crystal, symmetry, theory, average volume per atom [Å³ per atom]
Pd12Ti6Mg, #148, r2SCAN, 15.3
PaGaLiBr6, #163, r2SCAN+rVV10, 31.8
FeRaCl4, #98, r2SCAN+U+rVV10, 33.8
YPd5Al, P4/mmm, r2SCAN, 16.8
PuLiRb2Cl6, #225, r2SCAN+U, 28.9
CsTlPb, Cm, r2SCAN, 44.8
TiCoRuGe, F-43m, r2SCAN, 13.2
Pd6Mg2H, #225, r2SCAN, 13.8
La3AsTe2, Immm, r2SCAN+rVV10, 32.3
IrNiSrO6, #149, r2SCAN+U, 13.1
GaAg2Se2S, #9, r2SCAN, 24.1
TiV3W4, Pmmm, r2SCAN, 14.8
AuTl5Cl4, #87, r2SCAN+rVV10, 30.3
VNiRb2S4, #70, r2SCAN+rVV10, 25.6
VSc3O6, #148, r2SCAN+U, 11.5
Ge3P4, P-43m, r2SCAN, 20.4